DFT results

Q: What does a fit to the RPA's screening (on r2SCAN's bands) give for Sn2Li2Te3 (P-3m1, No. 164)?
A: The inverse range of the screening is 1.11 Å⁻¹.

Q: What does r2SCAN+rVV10 give for Au3Pt2GeTe12 (P2/m, No. 10)?
A: The net moment is 0.0 μB per atom.

Task: estimate the r2SCAN+U+rVV10 result for CuCa2O2I2 (P4/mcc, No. 124).
Answer: computed least direct gap 1.21 eV

Q: What does DFT (r2SCAN) give for Pd4CsTeSe (Amm2, No. 38)?
A: The shear modulus is 18 GPa and the Young's modulus is 47 GPa.

Q: What does DFT (r2SCAN) give for RbInMo8O16 (P-1)?
A: The share of the equilibrium shape on its main form of face is 67 %.

Task: estimate the DFT (PBEsol) result for LiHfCu2 (I-42m).
Answer: density 8.75 g/cm³, energy above competing phases 104 meV/atom and states at Fermi level 0.52 per eV per atom

Task: estimate the DFT (r2SCAN) result for Sc8As4S3 (C2/m, No. 12).
Answer: density 4.15 g/cm³, energy above competing phases 39 meV/atom, cohesive energy 5.18 eV/atom and states at Fermi level 0.47 per eV per atom

Q: What does DFT (r2SCAN) give for the (0001) surface of Y7Ga16Bi (P6/mmm)?
A: The surface energy is 1.2 J/m².

Task: estimate the DFT (r2SCAN) result for ordered W0.5Mo0.5O3 (P3m1, No. 156).
Answer: energy of formation -2.2 eV per atom

Task: estimate the DFT (PBEsol) result for the (010) Y4RbGe5 surface (Cmcm, No. 63).
Answer: work function 1.7 eV

Task: estimate the G0W0 with spin-orbit coupling result for Na3(OH)Te (R3m).
Answer: computed band gap 4.2 eV

Q: What does DFT (r2SCAN) give for Al2MgGeO6 (R3, No. 146)?
A: The net moment is 0.0 μB per atom.